Simulation summary

HSE06 with spin–orbit coupling run on tetragonal barium molybdate(VI) (I41/amd), n-type conduction finished: peak thermoelectric power factor per relaxation time at 300 K = 4.1 ×10¹⁰ W/(m K² s), peak thermoelectric power factor per relaxation time at 600 K = 11 ×10¹⁰ W/(m K² s), peak thermoelectric power factor per relaxation time at 900 K = 17 ×10¹⁰ W/(m K² s)
HSE06 run on orthorhombic calcium magnesium sulfide (Ca4MgS5) (Immm) finished: electronic part of the relative permittivity (ε_el) = 4.58, RI = 2.14, double refraction = 0.001, reflectivity below the band gap = 0.132, electronic polarizability = 28.6 Å³ per formula unit